| Compound | Space group | System | Method | Remark | Result |
|---|---|---|---|---|---|
| La2Pt4Al3Si | P-4m2 | - | rVV10 | doubtful: it includes the strain energy of another functional's geometry | formation energy per atom -1.1 eV atom⁻¹ |
| Fe-Co-Ni compound Fe$_5$Co$_2$Ni$_5$ | C2/m | +1.12% shear strain between [010] and [001] | HSEsol | - | N(E) within ~0.4 eV of E$_F$ 0.308 states/eV per atom; spin polarisation near the Fermi level -33.97 %; maximum spin magnetic moment on a single atom 3.311 Bohr magnetons |
| TiZrHf$_4$N$_4$O$_6$ | Cm | at 6 GPa | HSE | - | computed min. direct gap 3.754 eV; median photon energy hν for optical transitions 8.504 eV |
| CoSi$_2$ (cobalt silicide) | C2/m | - | GGA-PBEsol | - | N(E) within ~0.2 eV of E$_F$ 0.397 states/eV per atom; relative energy E$_{rel}$ (reference: I4/mcm structure) 9.82 meV per atom |